Calculated properties

compound & space group & case & theory & remark & surface energy [J/m²] \\
\hline
Cd3 S2 Te1 & P3m1, No. 156 & (11-20)-oriented surface, film thickness 10.7 Å & PET-OMat-S (machine-learned potential) & - & 0.21 \\
SrMg3Cu & P21/m & (110) surface, 8.1 Å film & MACE-MPA-0 (machine-learned potential) & - & 0.64 \\
Ni8 Sb1 & I4/mmm, No. 139 & (100)-oriented surface, film thickness 11.3 Å & vdW-DF-C09 & doubtful: it includes the strain energy of another functional's geometry & 2.90 \\
Hf1 Sb1 Y1 & P4/nmm, No. 129 & (001)-oriented surface, film thickness 8.1 Å & PET-OMat-S (machine-learned potential) & - & 0.67 \\
In2ZrCl6 & C2/m & (001) surface, 22.9 Å film & PBEsol & doubtful: the cell may not be fully relaxed & 0.02 \\
Be1 Cs1 F3 & P212121, No. 19 & (001)-oriented surface, film thickness 6.5 Å & HISS & doubtful: it includes the strain energy of another functional's geometry & 0.11 \\
Li2SrSe2 & P-3m1 & (11-20) surface, 12.9 Å film & PBEsol & - & 0.60 \\
CaMgCu & P-62m & (10-10) surface, 6.5 Å film & PBEsol & - & 0.86 \\